Calculated properties

crystal, symmetry, case, theory, softest optical mode frequency at q = 0 (negative if unstable) [cm⁻¹]
Sc3SeS, P2/m, on the lattice of In3SeS, DFT-r2SCAN, 81.18